## tetragonal Ca1 F4 Hg1 (space group P4/mmm)
HSE06 hybrid DFT results
theoretical E_gap: 4.4 eV

## tetragonal Ca1 O6 Pt1 Sr1 Ti1 (space group I-4)
HSE06 hybrid DFT results
theoretical E_gap: 2.6 eV